When an In atom (with a share of the trapped electrons; neighbours O at 2.24, 2.24, 2.26, 2.32 and 2.41 Å; nearest metal In at 3.04 Å; 1.75 Å from the defect) at an O vacancy (charge 0; the missing O was bonded to 3 In; nearest metals In at 1.5 Å, In at 1.8 Å, In at 3.0 Å, In at 3.6 Å and In at 3.7 Å) in glassy In$_{2}$O$_{3}$ is calculated with DFT-r2SCAN (remark: not checked against measurements; a learned potential made the glass; with the core hole its sign may differ), the In 1s XPS binding energy shift (initial-state approximation) referenced to the mean of all In sites in the defect-free film is 0.54 eV and the initial-state In 1s core-level shift (CLS) from the same atom's binding energy in the pristine structure is 0.53 eV. When an In atom (bonded to 5 O; to 6 O without the defect; 2.38 Å from the defect) at an O vacancy (charge 0; the missing O was bonded to 3 In and 1 Ga; nearest metals In at 2.2 Å, Ga at 2.2 Å, In at 2.4 Å, In at 2.8 Å and In at 3.0 Å) in a-InGaZnO$_{4}$ at a low density of 5.53 g/cm³ is calculated with DFT-r2SCAN (remark: not checked against measurements; a learned potential made the glass; with the core hole its sign may differ), the In 1s XPS binding energy shift (initial-state approximation) referenced to the mean of all In sites in the defect-free film is 0.24 eV and the initial-state In 1s core-level shift (CLS) from the same atom's binding energy in the pristine structure is 0.33 eV. We ran DFT-r2SCAN on an In atom (bonded to 5 O; 2.97 Å from the defect) at an O vacancy (charge +2; the missing O was bonded to 1 In, 1 Ga and 1 Zn; nearest metals Zn at 2.1 Å, Ga at 2.4 Å, In at 2.5 Å, In at 3.0 Å and Zn at 3.0 Å) in amorphous In-Ga-Zn-O (In:Ga:Zn = 4:2:3) (remark: not checked against measurements; a learned potential made the glass; without the cell's charged background, about 0.2 eV higher per unit of positive charge; with the core hole its sign may differ) and found that its In 1s XPS binding energy shift (initial-state approximation) referenced to the mean of all In sites in the defect-free film is -0.22 eV and its initial-state In 1s core-level shift (CLS) from the same atom's binding energy in the pristine structure is 0.12 eV. We ran DFT-r2SCAN on an In atom (bonded to 5 O; 3.85 Å from the defect) at interstitial H (charge +1; as a hydroxyl; nearest metals In at 2.6 Å, In at 2.7 Å, In at 2.8 Å, Ga at 3.0 Å and In at 3.2 Å) in amorphous In-Ga-Zn-O (In:Ga:Zn = 10:1:1) (remark: not checked against measurements; a learned potential made the glass; without the cell's charged background, about 0.2 eV higher per unit of positive charge; with the core hole its sign may differ) and found that its In 1s XPS binding energy shift (initial-state approximation) referenced to the mean of all In sites in the defect-free film is 0.10 eV and its initial-state In 1s core-level shift (CLS) from the same atom's binding energy in the pristine structure is 0.01 eV. When an In atom (bonded to 5 O and 1 H; to 6 O without the defect; 2.22 Å from the defect) at an O vacancy holding one H (charge +1; as H on metal; the missing O was bonded to 3 In and 1 Ga; nearest metals Ga at 1.8 Å, In at 2.2 Å, In at 2.3 Å, In at 2.3 Å and In at 3.4 Å) in amorphous In-Ga-Zn oxide (In:Ga:Zn = 5:1:3) is calculated with DFT-r2SCAN (remark: not checked against measurements; a learned potential made the glass; without the cell's charged background, about 0.2 eV higher per unit of positive charge; with the core hole its sign may differ), the In 1s XPS binding energy shift (initial-state approximation) referenced to the mean of all In sites in the defect-free film is 0.28 eV and the initial-state In 1s core-level shift (CLS) from the same atom's binding energy in the pristine structure is 0.35 eV. When an In atom (bonded to 5 O; to 6 O without the defect; 2.56 Å from the defect) at an O vacancy (charge +2; the missing O was bonded to 2 In and 1 Ga; nearest metals Ga at 2.4 Å, In at 2.6 Å, Ga at 3.2 Å, In at 3.3 Å and Zn at 3.4 Å) in amorphous In-Ga-Zn-O (In:Ga:Zn = 3:1:2) is calculated with DFT-r2SCAN (remark: not checked against measurements; a learned potential made the glass; without the cell's charged background, about 0.2 eV higher per unit of positive charge; with the core hole its sign may differ), the In 1s XPS binding energy shift (initial-state approximation) referenced to the mean of all In sites in the defect-free film is 0.30 eV and the initial-state In 1s core-level shift (CLS) from the same atom's binding energy in the pristine structure is 0.20 eV. When an In atom (bonded to 6 O; 3.97 Å from the defect) at an O vacancy (charge +2; the missing O was bonded to 2 Ga and 1 Zn; nearest metals Zn at 2.0 Å, Ga at 2.2 Å, Ga at 2.3 Å, Ga at 2.5 Å and Ga at 3.3 Å) in amorphous In-Ga-Zn-O (In:Ga:Zn = 2:1:1) is calculated with DFT-r2SCAN (remark: not checked against measurements; a learned potential made the glass; without the cell's charged background, about 0.2 eV higher per unit of positive charge; with the core hole its sign may differ), the In 1s XPS binding energy shift (initial-state approximation) referenced to the mean of all In sites in the defect-free film is 0.44 eV and the initial-state In 1s core-level shift (CLS) from the same atom's binding energy in the pristine structure is 0.19 eV. We ran DFT-r2SCAN on an In atom (bonded to 6 O; to 5 O without the defect; 3.72 Å from the defect) at an O vacancy holding one H (charge -1; as H on metal; the missing O was bonded to 1 In and 2 Ga; nearest metals Ga at 1.6 Å, Ga at 2.2 Å, In at 2.5 Å, Ga at 2.7 Å and Ga at 3.5 Å) in amorphous In-Ga-Zn-O (In:Ga:Zn = 2:3:1) (remark: not checked against measurements; a learned potential made the glass; it may ionize in a larger cell; metals trap two of the electrons, and in HSE06 such forms are almost never as stable as charge +1; without the cell's charged background, about 0.2 eV higher per unit of positive charge; with the core hole its sign may differ) and found that its In 1s XPS binding energy shift (initial-state approximation) referenced to the mean of all In sites in the defect-free film is 0.35 eV and its initial-state In 1s core-level shift (CLS) from the same atom's binding energy in the pristine structure is -0.11 eV. When an In atom (bonded to 6 O; 3.57 Å from the defect) at interstitial H (charge -1; as H on metal; nearest metals In at 1.9 Å, In at 2.0 Å, Ga at 3.0 Å, In at 3.1 Å and In at 3.4 Å) in a-In-Ga-O (cation ratio In:Ga = 3:1) is calculated with DFT-r2SCAN (remark: not checked against measurements; a learned potential made the glass; usually not the lowest form at this charge; includes a lasting rearrangement of the glass; without the cell's charged background, about 0.2 eV higher per unit of positive charge; with the core hole its sign may differ), the In 1s XPS binding energy shift (initial-state approximation) referenced to the mean of all In sites in the defect-free film is -0.14 eV and the initial-state In 1s core-level shift (CLS) from the same atom's binding energy in the pristine structure is 0.19 eV. We ran DFT-r2SCAN on an In atom (with a share of the trapped electrons; neighbours O at 2.19, 2.19, 2.19 and 2.37 Å; nearest metal In at 2.86 Å; 2.92 Å from the defect) at an O vacancy holding one H (charge -1; as H on metal; the missing O was bonded to 1 In and 2 Zn; nearest metals Zn at 1.9 Å, Zn at 2.3 Å, Zn at 2.9 Å, In at 2.9 Å and Zn at 3.3 Å) in amorphous In-Ga-Zn-O (In:Ga:Zn = 1:1:2) (remark: not checked against measurements; a learned potential made the glass; it may ionize in a larger cell; metals trap two of the electrons, and in HSE06 such forms are almost never as stable as charge +1; includes a lasting rearrangement of the glass; without the cell's charged background, about 0.2 eV higher per unit of positive charge; with the core hole its sign may differ) and found that its In 1s XPS binding energy shift (initial-state approximation) referenced to the mean of all In sites in the defect-free film is 0.07 eV and its initial-state In 1s core-level shift (CLS) from the same atom's binding energy in the pristine structure is 0.19 eV. We ran DFT-r2SCAN on an In atom (with a share of the trapped electrons; neighbours O at 2.17, 2.19, 2.22 and 2.28 Å; nearest metal In at 2.80 Å; 1.95 Å from the defect) at an O vacancy (charge 0; the missing O was bonded to 3 In; nearest metals In at 1.7 Å, In at 2.0 Å, In at 2.6 Å, Zn at 3.3 Å and In at 3.6 Å) in amorphous In-Ga-Zn-O (In:Ga:Zn = 3:1:1) (remark: not checked against measurements; a learned potential made the glass; with the core hole its sign may differ) and found that its In 1s XPS binding energy shift (initial-state approximation) referenced to the mean of all In sites in the defect-free film is 0.30 eV and its initial-state In 1s core-level shift (CLS) from the same atom's binding energy in the pristine structure is 0.21 eV. When an In atom (bonded to 5 O; 3.59 Å from the defect) at an O vacancy (charge +2; the missing O was bonded to 2 In, 1 Ga and 1 Zn; nearest metals In at 2.0 Å, Zn at 2.2 Å, Ga at 2.3 Å, In at 2.7 Å and Zn at 3.3 Å) in amorphous In-Ga-Zn-O (In:Ga:Zn = 1:3:6) is calculated with DFT-r2SCAN (remark: not checked against measurements; a learned potential made the glass; includes a lasting rearrangement of the glass; without the cell's charged background, about 0.2 eV higher per unit of positive charge; with the core hole its sign may differ), the In 1s XPS binding energy shift (initial-state approximation) referenced to the mean of all In sites in the defect-free film is -0.23 eV and the initial-state In 1s core-level shift (CLS) from the same atom's binding energy in the pristine structure is -0.17 eV. We ran DFT-r2SCAN on an In atom (bonded to 4 O; to 5 O without the defect; 2.49 Å from the defect) at an O vacancy (charge +2; the missing O was bonded to 3 In and 1 Ga; nearest metals Ga at 1.6 Å, In at 2.1 Å, In at 2.5 Å, In at 2.8 Å and In at 3.3 Å) in amorphous In-Ga-Zn oxide (In:Ga:Zn = 4:1:1) (remark: not checked against measurements; a learned potential made the glass; without the cell's charged background, about 0.2 eV higher per unit of positive charge; with the core hole its sign may differ) and found that its In 1s XPS binding energy shift (initial-state approximation) referenced to the mean of all In sites in the defect-free film is 0.53 eV and its initial-state In 1s core-level shift (CLS) from the same atom's binding energy in the pristine structure is 0.36 eV.